{"compound": "MoOCl4 + SiHCl3 → MoO(SiCl3)Cl3 + HCl (silylation, gas phase)", "method": "transition-state theory with Eckart tunneling on ωB97M-V//ωB97X-D3(BJ) (ωB97X-V for some structures)", "remark": "not checked against measurements", "log₁₀[k_∞(100 °C)/(cm³ molec⁻¹ s⁻¹)]": -34.8, "log₁₀[k_∞(200 °C)/(cm³ molec⁻¹ s⁻¹)]": -30.6, "log₁₀[k_∞(300 °C)/(cm³ molec⁻¹ s⁻¹)]": -27.9, "log₁₀[k_∞(400 °C)/(cm³ molec⁻¹ s⁻¹)]": -25.9}
{"compound": "gas-phase ligand-exchange reaction SiF4 + AlH3 → SiHF3 + AlH2F", "method": "transition-state theory with Eckart tunneling on PBE0-D3(BJ)//ωB97X-D3(BJ)", "remark": "not checked against measurements; overstated, as the saddle lies below the reactants", "log₁₀[k_∞(100 °C)/(cm³ molec⁻¹ s⁻¹)]": -11.9, "log₁₀[k_∞(200 °C)/(cm³ molec⁻¹ s⁻¹)]": -12.1, "log₁₀[k_∞(300 °C)/(cm³ molec⁻¹ s⁻¹)]": -12.2, "log₁₀[k_∞(400 °C)/(cm³ molec⁻¹ s⁻¹)]": -12.2}
{"compound": "gas-phase ligand-exchange reaction SiCl(CH3)3 + Al(CH3)3 → Si(CH3)4 + Al(CH3)2Cl", "method": "transition-state theory with Eckart tunneling on PW6B95-D3(BJ)//ωB97X-D3(BJ)", "remark": "not checked against measurements", "log₁₀[k_∞(100 °C)/(cm³ molec⁻¹ s⁻¹)]": -27.6, "log₁₀[k_∞(200 °C)/(cm³ molec⁻¹ s⁻¹)]": -25.0, "log₁₀[k_∞(300 °C)/(cm³ molec⁻¹ s⁻¹)]": -23.3, "log₁₀[k_∞(400 °C)/(cm³ molec⁻¹ s⁻¹)]": -22.0}
{"compound": "homogeneous gas reaction HfI4 + SiH3 → HfI3 + SiH3I (abstraction route)", "method": "transition-state theory with Eckart tunneling on PBE0-D3(BJ)//ωB97X-D3(BJ)", "remark": "not checked against measurements; a lower saddle may exist; strong spin-orbit coupling is left out", "log₁₀[k_∞(100 °C)/(cm³ molec⁻¹ s⁻¹)]": -18.5, "log₁₀[k_∞(200 °C)/(cm³ molec⁻¹ s⁻¹)]": -17.5, "log₁₀[k_∞(300 °C)/(cm³ molec⁻¹ s⁻¹)]": -16.8, "log₁₀[k_∞(400 °C)/(cm³ molec⁻¹ s⁻¹)]": -16.4}
{"compound": "the gas-phase oxidative addition Co(CO)3 + HCl → CoHCl(CO)3", "method": "transition-state theory with Eckart tunneling on PBE0-D3(BJ)//ωB97X-D3(BJ)", "remark": "the same calculation in ωB97M-V missed its lab check on rates; overstated, as the saddle lies below the reactants; may be far slower at low pressure", "log₁₀[k_∞(100 °C)/(cm³ molec⁻¹ s⁻¹)]": -10.9, "log₁₀[k_∞(200 °C)/(cm³ molec⁻¹ s⁻¹)]": -11.1, "log₁₀[k_∞(300 °C)/(cm³ molec⁻¹ s⁻¹)]": -11.2, "log₁₀[k_∞(400 °C)/(cm³ molec⁻¹ s⁻¹)]": -11.2}
{"compound": "homogeneous gas reaction NbF5 + CH3 → NbF4 + CH3F (abstraction route)", "method": "transition-state theory with Eckart tunneling on r2SCAN-D4//ωB97X-D3(BJ)", "remark": "not checked against measurements", "log₁₀[k_∞(100 °C)/(cm³ molec⁻¹ s⁻¹)]": -24.2, "log₁₀[k_∞(200 °C)/(cm³ molec⁻¹ s⁻¹)]": -21.7, "log₁₀[k_∞(300 °C)/(cm³ molec⁻¹ s⁻¹)]": -20.0, "log₁₀[k_∞(400 °C)/(cm³ molec⁻¹ s⁻¹)]": -18.8}
{"compound": "gas-phase ligand-exchange reaction Al(CH3)2Cl + SiH2Cl2 → AlH(CH3)Cl + SiHCl2CH3", "method": "transition-state theory with Eckart tunneling on PW6B95-D3(BJ)//ωB97X-D3(BJ)", "remark": "not checked against measurements", "log₁₀[k_∞(100 °C)/(cm³ molec⁻¹ s⁻¹)]": -26.1, "log₁₀[k_∞(200 °C)/(cm³ molec⁻¹ s⁻¹)]": -23.9, "log₁₀[k_∞(300 °C)/(cm³ molec⁻¹ s⁻¹)]": -22.5, "log₁₀[k_∞(400 °C)/(cm³ molec⁻¹ s⁻¹)]": -21.4}
{"compound": "gas-phase reaction MoO2Br2 + Si(OH)(NH2)3 → MoO2(OSi(NH2)3)Br + HBr", "system": "second reactant: a molecular model of a silanol on nitride; surface modeled: silicon nitride", "method": "transition-state theory with Eckart tunneling on ωB97M-V//ωB97X-D3(BJ)", "remark": "not checked against measurements; another of the model's groups binds in the highest saddle, which may lie too low", "log₁₀[k_∞(100 °C)/(cm³ molec⁻¹ s⁻¹)]": -16.2, "log₁₀[k_∞(200 °C)/(cm³ molec⁻¹ s⁻¹)]": -16.4, "log₁₀[k_∞(300 °C)/(cm³ molec⁻¹ s⁻¹)]": -16.5, "log₁₀[k_∞(400 °C)/(cm³ molec⁻¹ s⁻¹)]": -16.6}
{"compound": "the gas-phase protolysis Ru(EtCp)(dmpd) + HCl → Ru(dmpd)Cl + EtCpH", "system": "EtCpH: 1-ethylcyclopentadiene, dmpd: 2,4-dimethylpentadienyl", "method": "transition-state theory with Eckart tunneling on ωB97M-V//ωB97X-D3(BJ)", "remark": "this method missed its lab check on rates", "log₁₀[k_∞(100 °C)/(cm³ molec⁻¹ s⁻¹)]": -30.4, "log₁₀[k_∞(200 °C)/(cm³ molec⁻¹ s⁻¹)]": -26.9, "log₁₀[k_∞(300 °C)/(cm³ molec⁻¹ s⁻¹)]": -24.6, "log₁₀[k_∞(400 °C)/(cm³ molec⁻¹ s⁻¹)]": -22.9}
{"compound": "gas-phase reaction MoH2Cp2 + Si(OH)(NH2)3 → MoH(OSi(NH2)3)Cp2 + H2", "system": "second reactant: a molecular model of a silanol on nitride; surface modeled: silicon nitride", "method": "transition-state theory with Eckart tunneling on r2SCAN-D4//ωB97X-D3(BJ)", "remark": "not checked against measurements", "log₁₀[k_∞(100 °C)/(cm³ molec⁻¹ s⁻¹)]": -41.4, "log₁₀[k_∞(200 °C)/(cm³ molec⁻¹ s⁻¹)]": -35.9, "log₁₀[k_∞(300 °C)/(cm³ molec⁻¹ s⁻¹)]": -32.4, "log₁₀[k_∞(400 °C)/(cm³ molec⁻¹ s⁻¹)]": -29.8}
{"compound": "the gas-phase reaction Ru(C2H5)Cp(CO)2 + Si(OH)(CH3)(OSiH3)2 → Ru(OSi(CH3)(OSiH3)2)Cp(CO)2 + C2H6", "system": "second reactant: a molecular model of a silanol beside a methyl; surface modeled: a low-k organosilicate", "method": "transition-state theory with Eckart tunneling on ωB97M-V//ωB97X-D3(BJ)", "remark": "not checked against measurements", "log₁₀[k_∞(100 °C)/(cm³ molec⁻¹ s⁻¹)]": -49.1, "log₁₀[k_∞(200 °C)/(cm³ molec⁻¹ s⁻¹)]": -42.4, "log₁₀[k_∞(300 °C)/(cm³ molec⁻¹ s⁻¹)]": -38.0, "log₁₀[k_∞(400 °C)/(cm³ molec⁻¹ s⁻¹)]": -34.9}
{"compound": "gas-phase silylation WH2Cp2 + SiH4 → WH(SiH3)Cp2 + H2", "method": "transition-state theory with Eckart tunneling on r2SCAN-D4//ωB97X-D3(BJ)", "remark": "not checked against measurements", "log₁₀[k_∞(100 °C)/(cm³ molec⁻¹ s⁻¹)]": -40.5, "log₁₀[k_∞(200 °C)/(cm³ molec⁻¹ s⁻¹)]": -34.9, "log₁₀[k_∞(300 °C)/(cm³ molec⁻¹ s⁻¹)]": -31.2, "log₁₀[k_∞(400 °C)/(cm³ molec⁻¹ s⁻¹)]": -28.6}
{"compound": "the gas-phase insertion SiH2Cl2 + SiCl2 → SiH2ClSiCl3", "method": "transition-state theory with Eckart tunneling on ωB97M-V//ωB97X-D3(BJ)", "remark": "this method missed its lab check on rates; may be far slower at low pressure", "log₁₀[k_∞(100 °C)/(cm³ molec⁻¹ s⁻¹)]": -21.9, "log₁₀[k_∞(200 °C)/(cm³ molec⁻¹ s⁻¹)]": -20.4, "log₁₀[k_∞(300 °C)/(cm³ molec⁻¹ s⁻¹)]": -19.3, "log₁₀[k_∞(400 °C)/(cm³ molec⁻¹ s⁻¹)]": -18.6}
{"compound": "GaF3 + Si2H6 → Ga(SiH3)F2 + SiH3F (silylation, gas phase)", "method": "transition-state theory with Eckart tunneling on ωB97M-V//ωB97X-D3(BJ)", "remark": "not checked against measurements", "log₁₀[k_∞(100 °C)/(cm³ molec⁻¹ s⁻¹)]": -19.2, "log₁₀[k_∞(200 °C)/(cm³ molec⁻¹ s⁻¹)]": -18.1, "log₁₀[k_∞(300 °C)/(cm³ molec⁻¹ s⁻¹)]": -17.4, "log₁₀[k_∞(400 °C)/(cm³ molec⁻¹ s⁻¹)]": -16.8}
{"compound": "gas-phase reaction HF + Si(OCH3)(OSiH3)3 → Si(OH)(OSiH3)3 + CH3F", "system": "second reactant: a molecular model of a methoxy group; surface modeled: silica", "method": "transition-state theory with Eckart tunneling on r2SCAN-D4//ωB97X-D3(BJ)", "remark": "not checked against measurements", "log₁₀[k_∞(100 °C)/(cm³ molec⁻¹ s⁻¹)]": -45.6, "log₁₀[k_∞(200 °C)/(cm³ molec⁻¹ s⁻¹)]": -38.8, "log₁₀[k_∞(300 °C)/(cm³ molec⁻¹ s⁻¹)]": -34.4, "log₁₀[k_∞(400 °C)/(cm³ molec⁻¹ s⁻¹)]": -31.2}
{"compound": "gas-phase reaction Hf(CH3O)3Cp + C6H5OH → Hf(OC6H5)(CH3O)2Cp + CH3OH", "system": "second reactant: a molecular model of a phenolic hydroxyl; surface modeled: an oxidised carbon mask, or a resist", "method": "transition-state theory with Eckart tunneling on PBE0-D3(BJ)//ωB97X-D3(BJ)", "remark": "not checked against measurements; overstated, as the saddle lies below the reactants", "log₁₀[k_∞(100 °C)/(cm³ molec⁻¹ s⁻¹)]": -14.2, "log₁₀[k_∞(200 °C)/(cm³ molec⁻¹ s⁻¹)]": -14.7, "log₁₀[k_∞(300 °C)/(cm³ molec⁻¹ s⁻¹)]": -15.1, "log₁₀[k_∞(400 °C)/(cm³ molec⁻¹ s⁻¹)]": -15.3}
{"compound": "gas-phase reaction Ru(C2H5)Cp(CO) + SiH(OSiH3)3 → RuH(Si(OSiH3)3)(C2H5)Cp(CO)", "system": "second reactant: a molecular model of a hydride; surface modeled: silica", "method": "transition-state theory with Eckart tunneling on PW6B95-D3(BJ)//ωB97X-D3(BJ)", "remark": "not checked against measurements", "log₁₀[k_∞(100 °C)/(cm³ molec⁻¹ s⁻¹)]": -19.9, "log₁₀[k_∞(200 °C)/(cm³ molec⁻¹ s⁻¹)]": -19.0, "log₁₀[k_∞(300 °C)/(cm³ molec⁻¹ s⁻¹)]": -18.4, "log₁₀[k_∞(400 °C)/(cm³ molec⁻¹ s⁻¹)]": -18.0}
{"compound": "the gas-phase reaction RuO4 + Si(OH)(NH2)3 → RuO3(OSi(NH2)3)(OH)", "system": "second reactant: a molecular model of a silanol on nitride; surface modeled: silicon nitride", "method": "transition-state theory with Eckart tunneling on PW6B95-D3(BJ)//ωB97X-D3(BJ)", "remark": "not checked against measurements", "log₁₀[k_∞(100 °C)/(cm³ molec⁻¹ s⁻¹)]": -30.6, "log₁₀[k_∞(200 °C)/(cm³ molec⁻¹ s⁻¹)]": -27.4, "log₁₀[k_∞(300 °C)/(cm³ molec⁻¹ s⁻¹)]": -25.2, "log₁₀[k_∞(400 °C)/(cm³ molec⁻¹ s⁻¹)]": -23.7}
{"compound": "the gas-phase ligand exchange WH2Cp2 + SiH2Cl2 → WHCp2Cl + SiH3Cl", "method": "transition-state theory with Eckart tunneling on PBE0-D3(BJ)//ωB97X-D3(BJ)", "remark": "not checked against measurements", "log₁₀[k_∞(100 °C)/(cm³ molec⁻¹ s⁻¹)]": -33.5, "log₁₀[k_∞(200 °C)/(cm³ molec⁻¹ s⁻¹)]": -29.5, "log₁₀[k_∞(300 °C)/(cm³ molec⁻¹ s⁻¹)]": -26.8, "log₁₀[k_∞(400 °C)/(cm³ molec⁻¹ s⁻¹)]": -25.0}
{"compound": "the gas-phase abstraction Rh(Me-amd)(CO)2 + OH → Rh(CH3NC(CH2)NCH3)(CO)2 + H2O", "system": "Me-amd: N,N'-dimethylacetamidinate", "method": "transition-state theory with Eckart tunneling on PBE0-D3(BJ)//ωB97X-D3(BJ)", "remark": "not checked against measurements; overstated, as the saddle lies below the reactants", "log₁₀[k_∞(100 °C)/(cm³ molec⁻¹ s⁻¹)]": -11.6, "log₁₀[k_∞(200 °C)/(cm³ molec⁻¹ s⁻¹)]": -12.2, "log₁₀[k_∞(300 °C)/(cm³ molec⁻¹ s⁻¹)]": -12.6, "log₁₀[k_∞(400 °C)/(cm³ molec⁻¹ s⁻¹)]": -12.8}
{"compound": "O-atom transfer RhCl(PF3)(g) + N2O(g) → RhOCl(PF3)(g) + N2(g)", "method": "transition-state theory with Eckart tunneling on CCSD(T)//ωB97X-D3(BJ)", "remark": "the same calculation in ωB97M-V missed its lab check on rates; its basis overbinds saddles with such heavy atoms, so the barrier is probably too low", "log₁₀[k_∞(100 °C)/(cm³ molec⁻¹ s⁻¹)]": -26.2, "log₁₀[k_∞(200 °C)/(cm³ molec⁻¹ s⁻¹)]": -23.5, "log₁₀[k_∞(300 °C)/(cm³ molec⁻¹ s⁻¹)]": -21.7, "log₁₀[k_∞(400 °C)/(cm³ molec⁻¹ s⁻¹)]": -20.4}
{"compound": "gas-phase insertion Pt(MeCp)(CH3)3 + SiH2 → Pt(SiH2CH3)(MeCp)(CH3)2", "method": "transition-state theory with Eckart tunneling on PBE0-D3(BJ)//ωB97X-D3(BJ)", "remark": "the same calculation in ωB97M-V missed its lab check on rates; a lower saddle may exist; may be far slower at low pressure", "log₁₀[k_∞(100 °C)/(cm³ molec⁻¹ s⁻¹)]": -13.5, "log₁₀[k_∞(200 °C)/(cm³ molec⁻¹ s⁻¹)]": -13.7, "log₁₀[k_∞(300 °C)/(cm³ molec⁻¹ s⁻¹)]": -13.9, "log₁₀[k_∞(400 °C)/(cm³ molec⁻¹ s⁻¹)]": -13.9}
{"compound": "the gas-phase reaction RuO4 + HOSiH2OSiH2OH → RuO3(OSiH2OSiH2OH)(OH)", "system": "second reactant: a molecular model of a pair of neighbouring silanols; surface modeled: silica", "method": "transition-state theory with Eckart tunneling on PBE0-D3(BJ)//ωB97X-D3(BJ)", "remark": "not checked against measurements; a proton relay through the neighboring OH wasn't searched, and can be far lower", "log₁₀[k_∞(100 °C)/(cm³ molec⁻¹ s⁻¹)]": -30.1, "log₁₀[k_∞(200 °C)/(cm³ molec⁻¹ s⁻¹)]": -27.0, "log₁₀[k_∞(300 °C)/(cm³ molec⁻¹ s⁻¹)]": -25.0, "log₁₀[k_∞(400 °C)/(cm³ molec⁻¹ s⁻¹)]": -23.5}
{"compound": "gas-phase reaction MoOF4 + HOSiH2OSiH2OH → MoO(OSiH2OSiH2OH)F3 + HF", "system": "path: proton relay through the neighboring OH; second reactant: a molecular model of a pair of neighbouring silanols; surface modeled: silica", "method": "transition-state theory with Eckart tunneling on r2SCAN-D4//ωB97X-D3(BJ)", "remark": "not checked against measurements; the direct proton transfer may be lower; overstated, as the saddle lies below the reactants", "log₁₀[k_∞(100 °C)/(cm³ molec⁻¹ s⁻¹)]": -14.8, "log₁₀[k_∞(200 °C)/(cm³ molec⁻¹ s⁻¹)]": -15.2, "log₁₀[k_∞(300 °C)/(cm³ molec⁻¹ s⁻¹)]": -15.4, "log₁₀[k_∞(400 °C)/(cm³ molec⁻¹ s⁻¹)]": -15.5}
{"compound": "gas-phase reaction between Al(CH3)2Cl and SiH2 yielding the insertion product Al(SiH2Cl)(CH3)2", "method": "transition-state theory with Eckart tunneling on CCSD(T)//ωB97X-D3(BJ)", "remark": "the same calculation in ωB97M-V missed its lab check on rates; in ωB97M-V at 300 °C it's limited by collisions, so only an upper bound; overstated, as the saddle lies below the reactants; may be far slower at low pressure", "log₁₀[k_∞(100 °C)/(cm³ molec⁻¹ s⁻¹)]": -9.3, "log₁₀[k_∞(200 °C)/(cm³ molec⁻¹ s⁻¹)]": -9.3, "log₁₀[k_∞(300 °C)/(cm³ molec⁻¹ s⁻¹)]": -9.2, "log₁₀[k_∞(400 °C)/(cm³ molec⁻¹ s⁻¹)]": -9.2}
{"compound": "gas-phase oxidative addition of HCl to W(CO)5 to form WHCl(CO)5", "method": "transition-state theory with Eckart tunneling on r2SCAN-D4//ωB97X-D3(BJ)", "remark": "the same calculation in ωB97M-V missed its lab check on rates; overstated, as the saddle lies below the reactants; may be far slower at low pressure", "log₁₀[k_∞(100 °C)/(cm³ molec⁻¹ s⁻¹)]": -9.6, "log₁₀[k_∞(200 °C)/(cm³ molec⁻¹ s⁻¹)]": -10.0, "log₁₀[k_∞(300 °C)/(cm³ molec⁻¹ s⁻¹)]": -10.4, "log₁₀[k_∞(400 °C)/(cm³ molec⁻¹ s⁻¹)]": -10.7}
{"compound": "the gas-phase abstraction SiH2I2 + H → SiHI2 + H2", "method": "transition-state theory with Eckart tunneling on r2SCAN-D4//ωB97X-D3(BJ)", "log₁₀[k_∞(100 °C)/(cm³ molec⁻¹ s⁻¹)]": -8.9, "log₁₀[k_∞(200 °C)/(cm³ molec⁻¹ s⁻¹)]": -9.0, "log₁₀[k_∞(300 °C)/(cm³ molec⁻¹ s⁻¹)]": -9.1, "log₁₀[k_∞(400 °C)/(cm³ molec⁻¹ s⁻¹)]": -9.1}
{"compound": "gas-phase reaction Si(CH3)3(N(CH3)2) + cyclo[CH2SiH2CH2SiH2] → Si(CH3)3(CH2SiH2CH2SiH2N(CH3)2)", "system": "second reactant: a molecular model of a carbosilane ring of two Si; surface modeled: a low-k organosilicate", "method": "transition-state theory with Eckart tunneling on PBE0-D3(BJ)//ωB97X-D3(BJ)", "remark": "not checked against measurements", "log₁₀[k_∞(100 °C)/(cm³ molec⁻¹ s⁻¹)]": -36.4, "log₁₀[k_∞(200 °C)/(cm³ molec⁻¹ s⁻¹)]": -32.3, "log₁₀[k_∞(300 °C)/(cm³ molec⁻¹ s⁻¹)]": -29.5, "log₁₀[k_∞(400 °C)/(cm³ molec⁻¹ s⁻¹)]": -27.6}
{"compound": "gas-phase reaction Si(CH3)2(N(CH3)2)2 + Si(NH2)(OSiH3)3 → Si(CH3)2(N(CH3)2)(NHSi(OSiH3)3) + HN(CH3)2", "system": "second reactant: a molecular model of an amino group on oxide; surface modeled: silicon oxynitride", "method": "transition-state theory with Eckart tunneling on ωB97M-V//ωB97X-D3(BJ)", "remark": "not checked against measurements", "log₁₀[k_∞(100 °C)/(cm³ molec⁻¹ s⁻¹)]": -32.9, "log₁₀[k_∞(200 °C)/(cm³ molec⁻¹ s⁻¹)]": -29.8, "log₁₀[k_∞(300 °C)/(cm³ molec⁻¹ s⁻¹)]": -27.8, "log₁₀[k_∞(400 °C)/(cm³ molec⁻¹ s⁻¹)]": -26.3}
{"compound": "gas-phase reaction MoO2Br2 + SiH(OSiH3)3 → Mo(OSi(OSiH3)3)(OH)Br2", "system": "second reactant: a molecular model of a hydride; surface modeled: silica", "method": "transition-state theory with Eckart tunneling on PW6B95-D3(BJ)//ωB97X-D3(BJ)", "remark": "not checked against measurements; needs a change of spin, so may be far slower", "log10 of the high-pressure-limit rate constant (cm³ molecule⁻¹ s⁻¹) for the singlet pathway at 100 °C": -39.0, "log10 of the high-pressure-limit rate constant (cm³ molecule⁻¹ s⁻¹) for the singlet pathway at 200 °C": -34.2, "log10 of the high-pressure-limit rate constant (cm³ molecule⁻¹ s⁻¹) for the singlet pathway at 300 °C": -31.0, "log10 of the high-pressure-limit rate constant (cm³ molecule⁻¹ s⁻¹) for the singlet pathway at 400 °C": -28.8}
{"compound": "gas-phase ligand exchange Ir(C2H4)2Cp + AlCl3 → Ir(C2H4)2Cl + AlCpCl2", "method": "transition-state theory with Eckart tunneling on PBE0-D3(BJ)//ωB97X-D3(BJ)", "remark": "not checked against measurements; in ωB97M-V at 300 °C it's limited by the products' separation, so only an upper bound; a lower saddle may exist; the pair may be trapped as a complex", "log₁₀[k_∞(100 °C)/(cm³ molec⁻¹ s⁻¹)]": -30.4, "log₁₀[k_∞(200 °C)/(cm³ molec⁻¹ s⁻¹)]": -25.6, "log₁₀[k_∞(300 °C)/(cm³ molec⁻¹ s⁻¹)]": -22.5, "log₁₀[k_∞(400 °C)/(cm³ molec⁻¹ s⁻¹)]": -20.3}
{"compound": "gas-phase oxidative addition of HCl to Pt(CH3)2(CO) to form PtH(CH3)2Cl(CO)", "method": "transition-state theory with Eckart tunneling on PW6B95-D3(BJ)//ωB97X-D3(BJ)", "remark": "the same calculation in ωB97M-V missed its lab check on rates; overstated, as the saddle lies below the reactants; may be far slower at low pressure", "log₁₀[k_∞(100 °C)/(cm³ molec⁻¹ s⁻¹)]": -13.9, "log₁₀[k_∞(200 °C)/(cm³ molec⁻¹ s⁻¹)]": -13.7, "log₁₀[k_∞(300 °C)/(cm³ molec⁻¹ s⁻¹)]": -13.6, "log₁₀[k_∞(400 °C)/(cm³ molec⁻¹ s⁻¹)]": -13.4}